Simulation summary

formula & symmetry & case & functional & formation energy [eV/atom] & experimental value \\
\hline
Cs2KCd3P3 & P-62m & - & r²SCANh & -0.45 & - \\
Fe2I5Sr4Te4 & I4/m & - & r²SCAN+rVV10 & -1.34 & - \\
Cs2S & Pbca & - & DFT (r2SCAN) & -1.19 & Cs2S (Pnma): formation enthalpy = -87 kcal/mol (298 K) \\
F5KOW & I4mm & - & r²SCAN+rVV10 & -2.92 & - \\
K2O3Pd & C2/m & spin-unpolarized & DFT (PBE) & -0.88 & - \\
As2MnO2Th2 & P-4m2 & - & DFT (r2SCAN) & -2.41 & - \\
V3Sb2 & C2/m & - & DFT (r2SCAN) & -0.24 & - \\
S2TlY & R-3m & - & DFT (PBE) & -1.52 & - \\
AlInO3 & P63/mmc & - & DFT (PBE) & -2.23 & - \\
BaNi2Sn2 & I4/mmm & - & DFT (r2SCAN) & -0.38 & - \\
ClEuF & P4/nmm & - & r²SCAN+rVV10 & -3.58 & - \\
U3O6F & C2/m & - & DFT (r2SCAN) & -3.64 & - \\
double perovskite La2NaO6Ru & - & - & DFT (PBE) & -2.37 & - \\
As3Cu2KLa2 & R3m & - & DFT (r2SCAN) & -1.05 & - \\
CuF7V & P-1 & - & r²SCAN+U & -2.43 & - \\
CeIrSi & Pnma & - & DFT (r2SCAN) & -0.99 & - \\